Calculations on CdCl2 (P-3m1) with rev-vdW-DF2 yield a frequency of the lowest Γ-point optical mode (negative values denote imaginary frequencies) of 128.5 cm⁻¹, an average κ<sub>L</sub> at 300 K of 2.132 W/(m·K), an in-plane (⊥ c) lattice thermal conductivity at 300 K of 2.837 W/(m·K) and an average lattice thermal conductivity of the isotopically pure crystal at 300 K of 2.145 W/(m·K).